DD-r2SCAN run on hexagonal GaN, Ir(Ga), net spin 2 μB at charge 0 and 3 μB at charge -1 finished: transition level above valence band (0/-1) = 2.70 eV, transition level below conduction band (0/-1) = 0.99 eV
r2SCAN run on AlN in #186, periodically ordered alloy containing 1 C_Al per 8 Al lattice sites, wurtzite structure, neutral Al7CN8 cell of symmetry P3m1, in tension along [0001], other stresses relaxed (remark: run without spin, though a magnetic state lies lower at the highest stress; past the peak, where the crystal may have given way) finished: strain energy (at 8.8% tensile strain) = 61.4 meV/atom
r2SCAN run on B2 TiOs finished: lattice constant a = 3.081 Å; vs expt.: a = 3.07 Å (CsCl type)
r2SCAN+rVV10 run on clean W(110) surface, reaction WOCl4 → WOCl3* + Cl* at a full inhibitor layer of butanethiol (bound by BuSH → C4H9* + S* + ½ H2; 2.7 per nm²), less one molecule per cell,, 1.48 nm² cell (remark: an unconfirmed saddle) finished: Bader charge of the reacting Cl atom at the transition state = -0.60 e
HISS run on monoclinic HfO2, Ir(Hf), net spin 3 μB at charge +2 and 2 μB at charge +1, in a metastable form at charge +1 (remark: the spin is unsure; this method missed its lab check) finished: transition level above valence band (+2/+1) = 1.13 eV, transition level below conduction band (+2/+1) = 5.45 eV
optB88-vdW//rev-vdW-DF2 run on N2H4(ads) → 2 NH2(ads) on Mo(110) with 7.1 preadsorbed F atoms per nm², 1.12 nm² cell (remark: the same calculation in rev-vdW-DF2 missed its lab check on clean surfaces' barriers; the layer rearranges into a higher form than its reference, and a lower one may exist) finished: activation barrier from the adsorbed reactant = 0.45 eV, reverse activation barrier from the separately adsorbed products = 2.53 eV, energy of the transition state less that on the clean surface, both relative to the gas = 0.10 eV
rev-vdW-DF2 run on CH3C(CH3)NH adsorbed on N-terminated ε-TaN(10-11) finished: shortest bond from adsorbate C to surface Ta = 2.40 Å, shortest bond from adsorbate H to surface Ta = 2.16 Å, shortest bond from adsorbate N to surface Ta = 2.14 Å, longest C-C bond length within the adsorbate = 1.54 Å, C-N bond length within the adsorbate = 1.47 Å
HSE06 on r2SCAN geometries run on a-InGaZnO4 obtained at a quenching rate of 270 K ps⁻¹, Zn atom (bonded to 4 O; 2.57 Å from the defect) at interstitial H (charge +1; as a hydroxyl; nearest metals Zn at 2.4 Å, Zn at 2.5 Å, Zn at 2.6 Å, Ga at 2.6 Å and In at 2.6 Å) (remark: such values missed their lab check; a learned potential made the glass) finished: quadrupole coupling C_Q of ⁶⁷Zn = -18.0 MHz
r2SCAN with HSE06 band edges run on zinc-blende AlP in #216, Fe(Al), with the pure elements as reservoirs (remark: not checked against measurements) finished: formation energy with Fermi level in mid gap = 2.10 eV, most stable charge with Fermi level in mid gap = 0.00 e
scalar-relativistic r2SCAN run on Fe + Nb system (two neutral atoms in free space), lowest electronic state found, spin-unrestricted finished: expectation value of S² (0.25 Å apart) = 0.75, expectation value of S² (0.3 Å apart) = 0.76, expectation value of S² (0.35 Å apart) = 0.76, expectation value of S² (0.4 Å apart) = 0.76, expectation value of S² (0.45 Å apart) = 0.76, expectation value of S² (0.5 Å apart) = 0.78
PBE0-D3(BJ)/SMD//B3LYP-D4 run on Si-H bond cleavage in Si(SiH3)(OH)2-H (Si cluster model) by aqueous F⁻, 3 further explicit waters, etchant at 1 mol/L, associative path (remark: this method missed its lab check; the change with temperature is unreliable) finished: log10 of the Eyring rate per bond in s⁻¹ (80 °C, 1 mol/L of etchant) = 1.5
transition-state theory on rev-vdW-DF2//r2SCAN+rVV10 run on methylated amorphous SiO2 (a model of SiOCH), with 2.8 Si-CH3 and 1.4 OH per nm², B2H6 adsorbed, 1.45 nm² cell, gas at 10 Pa (remark: not checked against measurements; one patch of a glass that a learned potential made; the slab may have a lower form) finished: log10 of the equilibrium fractional coverage by the intact molecule, ignoring reactions (250 °C) = -7.3